Simulation summary

We ran HSE06 on r2SCAN geometries on an In atom (bonded to 5 O and 1 H; to 6 O without the defect; 1.87 Å from the defect) at interstitial H (charge -1; as H on metal; nearest metals Zn at 1.6 Å, In at 1.9 Å, Ga at 2.5 Å, Ga at 3.0 Å and Ga at 3.4 Å) in amorphous In-Ga-Zn-O (In:Ga:Zn = 1:1:2) (remark: such values missed their lab check, which had only other elements; a learned potential made the glass; usually not the lowest form at this charge; includes a lasting rearrangement of the glass) and found that its quadrupole coupling C_Q of ¹¹⁵In is -202 MHz.
We ran HSE06 on r2SCAN geometries on an In atom (bonded to 6 O at 2.11 to 2.51 Å) in amorphous In-Ga-Zn-O (In:Ga:Zn = 5:1:3) (defect-free, quenched sample 6) (remark: such values missed their lab check, which had only other elements; a learned potential made the glass; the sign means little, as η is near 1) and found that its quadrupole coupling C_Q of ¹¹⁵In is 208 MHz.
When an In atom (bonded to 6 O and 1 H; to 6 O without the defect; 2.37 Å from the defect) at an O vacancy holding one H (charge -1; as H on metal; the missing O was bonded to 2 In and 1 Ga; nearest metals Ga at 1.7 Å, In at 1.8 Å, In at 2.2 Å, Ga at 3.1 Å and Ga at 3.4 Å) in amorphous In-Ga-Zn-O (In:Ga:Zn = 3:2:1) is calculated with HSE06 on r2SCAN geometries (remark: such values missed their lab check, which had only other elements; a learned potential made the glass; it may ionize in a larger cell; metals trap two of the electrons, and in HSE06 such forms are almost never as stable as charge +1), the quadrupole coupling C_Q of ¹¹⁵In is -314 MHz.
When an In atom (with a share of the trapped electrons; neighbours O at 2.21, 2.26, 2.50 and 2.52 Å; nearest metal In at 2.91 Å; 2.82 Å from the defect) at interstitial H (charge -1; as a hydroxyl; nearest metals Ga at 2.3 Å, Ga at 2.3 Å, Ga at 2.7 Å, In at 2.8 Å and In at 2.9 Å) in amorphous In-Ga-Zn oxide (In:Ga:Zn = 2:3:1) is calculated with HSE06 on r2SCAN geometries (remark: such values missed their lab check, which had only other elements; a learned potential made the glass; metals trap two of the electrons, and in HSE06 such forms are almost never as stable as charge +1), the quadrupole coupling C_Q of ¹¹⁵In is -349 MHz and the field-gradient asymmetry η is 0.14.
We ran HSE06 on r2SCAN geometries on an In atom (bonded to 5 O at 2.09 to 2.20 Å) in non-crystalline In-Zn oxide of metal composition In:Zn = 5:1 (defect-free, quenched sample 5) (remark: such values missed their lab check, which had only other elements; a learned potential made the glass) and found that its quadrupole coupling C_Q of ¹¹⁵In is 108 MHz.
We ran r²SCAN on an In atom (with a share of the trapped electrons; neighbours O at 2.06, 2.13, 2.19 and 2.28 Å; nearest metal In at 2.78 Å; 1.75 Å from the defect) at an O vacancy holding one H (charge -1; as H on metal; the missing O was bonded to 3 In; nearest metals In at 1.7 Å, In at 1.9 Å, In at 2.2 Å, In at 3.3 Å and In at 3.7 Å) in non-crystalline In-Zn oxide of metal composition In:Zn = 2:1 (remark: such values missed their lab check, which had only other elements; a learned potential made the glass; it may ionize in a larger cell; metals trap two of the electrons, and in HSE06 such forms are almost never as stable as charge +1; the sign means little, as η is near 1) and found that its quadrupole coupling C_Q of ¹¹⁵In is -132 MHz and its field-gradient asymmetry η is 0.86.
When an In atom (bonded to 6 O; 3.51 Å from the defect) at an O vacancy (charge 0; the missing O was bonded to 3 In and 1 Zn; nearest metals In at 2.0 Å, In at 2.1 Å, Zn at 2.5 Å, In at 2.7 Å and Zn at 2.9 Å) in amorphous In-Ga-Zn-O (In:Ga:Zn = 3:1:1) is calculated with LAK on r2SCAN geometries (remark: such values missed their lab check, which had only other elements; a learned potential made the glass; it may ionize in a larger cell), the quadrupole coupling C_Q of ¹¹⁵In is -117 MHz.
We ran HSE06 on r2SCAN geometries on an In atom (bonded to 6 O; 2.90 Å from the defect) at interstitial H (charge +1; as a hydroxyl; nearest metals Ga at 2.6 Å, In at 2.7 Å, In at 2.8 Å, In at 2.9 Å and Zn at 3.3 Å) in amorphous In-Ga-Zn-O (In:Ga:Zn = 5:1:6) (remark: such values missed their lab check, which had only other elements; a learned potential made the glass) and found that its quadrupole coupling C_Q of ¹¹⁵In is -316 MHz.
When an In atom (bonded to 5 O; 2.65 Å from the defect) at an O vacancy holding two H (charge +2; as one H on metal and a hydroxyl; the missing O was bonded to 2 In and 2 Zn; nearest metals In at 2.1 Å, Zn at 2.1 Å, Zn at 2.4 Å, In at 2.8 Å and Zn at 3.0 Å) in non-crystalline In-Zn oxide of metal composition In:Zn = 1:2 is calculated with LAK on r2SCAN geometries (remark: such values missed their lab check, which had only other elements; a learned potential made the glass), the quadrupole coupling C_Q of ¹¹⁵In is -283 MHz.
We ran HSE06 on r2SCAN geometries on an In atom (bonded to 5 O and 1 H; to 6 O without the defect; 2.03 Å from the defect) at an O vacancy holding two H (charge +2; as one H on metal and a hydroxyl; the missing O was bonded to 3 In and 1 Zn; nearest metals Zn at 1.8 Å, In at 2.2 Å, In at 2.3 Å, In at 2.8 Å and In at 3.0 Å) in amorphous In-Zn oxide (In:Zn = 1:1) (remark: such values missed their lab check, which had only other elements; a learned potential made the glass) and found that its quadrupole coupling C_Q of ¹¹⁵In is 241 MHz.
We ran LAK on r2SCAN geometries on an In atom (bonded to 4 O; to 6 O without the defect; 3.44 Å from the defect) at an O vacancy (charge +2; the missing O was bonded to 1 In and 2 Ga; nearest metals Ga at 2.1 Å, Ga at 2.3 Å, In at 3.2 Å, In at 3.4 Å and Ga at 3.5 Å) in amorphous In-Ga-Zn-O (In:Ga:Zn = 1:2:1) (remark: such values missed their lab check, which had only other elements; a learned potential made the glass; the structure isn't a minimum in HSE06; includes a lasting rearrangement of the glass) and found that its quadrupole coupling C_Q of ¹¹⁵In is -232 MHz.
When an In atom (bonded to 5 O; to 6 O without the defect; 3.88 Å from the defect) at an O vacancy (charge +2; the missing O was bonded to 1 In and 2 Ga; nearest metals Ga at 1.7 Å, Ga at 2.2 Å, In at 2.3 Å, Zn at 3.1 Å and In at 3.3 Å) in amorphous In-Ga-Zn-O (In:Ga:Zn = 2:1:1) is calculated with HSE06 on r2SCAN geometries (remark: such values missed their lab check, which had only other elements; a learned potential made the glass; includes a lasting rearrangement of the glass; the sign means little, as η is near 1), the quadrupole coupling C_Q of ¹¹⁵In is 301 MHz.
When an In atom (bonded to 6 O at 2.08 to 2.34 Å) in non-crystalline In-Ga oxide of metal composition In:Ga = 3:1 (defect-free, quenched sample 8) is calculated with r²SCAN (remark: such values missed their lab check, which had only other elements; a learned potential made the glass), the quadrupole coupling C_Q of ¹¹⁵In is 161 MHz and the field-gradient asymmetry η is 0.54.
We ran HSE06 on r2SCAN geometries on an In atom (bonded to 6 O; 3.36 Å from the defect) at an O vacancy holding two H (charge 0; as two H on metals; the missing O was bonded to 3 In and 1 Zn; nearest metals In at 2.2 Å, Zn at 2.2 Å, In at 2.3 Å, In at 2.5 Å and Ga at 3.2 Å) in amorphous In-Ga-Zn-O (In:Ga:Zn = 4:1:1) (remark: such values missed their lab check, which had only other elements; a learned potential made the glass) and found that its quadrupole coupling C_Q of ¹¹⁵In is 248 MHz.
When an In atom (bonded to 6 O at 2.07 to 2.48 Å) in non-crystalline In-Ga oxide of metal composition In:Ga = 1:1 (defect-free, quenched sample 5) is calculated with HSE06 on r2SCAN geometries (remark: such values missed their lab check, which had only other elements; a learned potential made the glass), the quadrupole coupling C_Q of ¹¹⁵In is 168 MHz.
We ran LAK on r2SCAN geometries on an In atom (neighbours O at 2.10, 2.11, 2.15 and 2.19 Å; H at 1.90 Å; nearest metal Zn at 3.22 Å; 1.9 Å from the defect) at an O vacancy holding two H (charge +2; as one H on metal and a hydroxyl; the missing O was bonded to 3 In and 1 Zn; nearest metals In at 2.2 Å, In at 2.4 Å, Zn at 2.5 Å, In at 3.1 Å and In at 3.2 Å) in amorphous In-Ga-Zn-O (In:Ga:Zn = 1:3:6) (remark: such values missed their lab check, which had only other elements; a learned potential made the glass; the sign means little, as η is near 1) and found that its quadrupole coupling C_Q of ¹¹⁵In is -158 MHz and its field-gradient asymmetry η is 0.92.
When an In atom (bonded to 5 O at 2.09 to 2.35 Å) in amorphous In-Ga-Zn-O (In:Ga:Zn = 10:1:1) (defect-free, quenched sample 5) is calculated with HSE06 on r2SCAN geometries (remark: such values missed their lab check, which had only other elements; a learned potential made the glass), the quadrupole coupling C_Q of ¹¹⁵In is -262 MHz.
We ran LAK on r2SCAN geometries on an In atom (bonded to 6 O; 3.79 Å from the defect) at an O vacancy holding one H (charge +1; as H on metal; the missing O was bonded to 2 Ga; nearest metals Ga at 1.8 Å, Ga at 2.4 Å, Zn at 2.7 Å, Ga at 2.9 Å and Zn at 3.0 Å) in amorphous In-Ga-Zn-O (In:Ga:Zn = 1:4:1) (remark: such values missed their lab check, which had only other elements; a learned potential made the glass) and found that its quadrupole coupling C_Q of ¹¹⁵In is 98 MHz.
We ran r²SCAN on an In atom (bonded to 6 O; 3.60 Å from the defect) at an O vacancy holding one H (charge +1; as H on metal; the missing O was bonded to 4 In; nearest metals In at 1.9 Å, In at 2.2 Å, In at 2.2 Å, In at 2.7 Å and In at 3.4 Å) in non-crystalline In2O3 (remark: such values missed their lab check, which had only other elements; a learned potential made the glass) and found that its quadrupole coupling C_Q of ¹¹⁵In is 301 MHz and its field-gradient asymmetry η is 0.43.
We ran LAK on r2SCAN geometries on an In atom (bonded to 5 O; 2.97 Å from the defect) at an O vacancy with one H 2.5 Å away (charge -1; as H on metal; the missing O was bonded to 4 In; the metals nearest to the vacant site are In at 1.9 Å, In at 2.0 Å, In at 2.5 Å, In at 2.7 Å and Ga at 3.6 Å) in low-density a-InGaZnO4 model with ρ = 5.53 g·cm⁻³ (remark: such values missed their lab check, which had only other elements; a learned potential made the glass; metals trap two of the electrons, and in HSE06 such forms are almost never as stable as charge +1; includes a lasting rearrangement of the glass; the sign means little, as η is near 1) and found that its quadrupole coupling C_Q of ¹¹⁵In is -287 MHz.
When an In atom (bonded to 6 O at 2.08 to 2.41 Å) in amorphous In-Ga-Zn-O (In:Ga:Zn = 2:1:3) (defect-free, quenched sample 5) is calculated with HSE06 on r2SCAN geometries (remark: such values missed their lab check, which had only other elements; a learned potential made the glass), the quadrupole coupling C_Q of ¹¹⁵In is 189 MHz.
When an In atom (bonded to 5 O; to 6 O without the defect; 2.37 Å from the defect) at an O vacancy (charge +2; the missing O was bonded to 3 In and 1 Ga; nearest metals Ga at 2.3 Å, In at 2.3 Å, In at 2.4 Å, In at 2.7 Å and Ga at 2.9 Å) in non-crystalline In-Ga oxide of metal composition In:Ga = 1:2 is calculated with HSE06 on r2SCAN geometries (remark: such values missed their lab check, which had only other elements; a learned potential made the glass), the quadrupole coupling C_Q of ¹¹⁵In is 254 MHz.
We ran HSE06 on r2SCAN geometries on an In atom (bonded to 5 O; 2.96 Å from the defect) at interstitial H (charge -1; as H on metal; nearest metals Zn at 1.7 Å, Zn at 1.8 Å, In at 3.0 Å, Ga at 3.0 Å and In at 3.2 Å) in amorphous In-Ga-Zn-O (In:Ga:Zn = 2:1:2) (remark: such values missed their lab check, which had only other elements; a learned potential made the glass; usually not the lowest form at this charge; the sign means little, as η is near 1) and found that its quadrupole coupling C_Q of ¹¹⁵In is 203 MHz.
When an In atom (bonded to 5 O; 3.83 Å from the defect) at interstitial H (charge -1; as a hydroxyl; nearest metals In at 2.1 Å, In at 2.4 Å, In at 2.4 Å, In at 2.7 Å and In at 2.8 Å) in non-crystalline In-Ga oxide of metal composition In:Ga = 2:1 is calculated with r²SCAN (remark: such values missed their lab check, which had only other elements; a learned potential made the glass; the structure isn't a minimum in HSE06; it may ionize in a larger cell; metals trap two of the electrons, and in HSE06 such forms are almost never as stable as charge +1; the sign means little, as η is near 1), the quadrupole coupling C_Q of ¹¹⁵In is 166 MHz and the field-gradient asymmetry η is 0.90.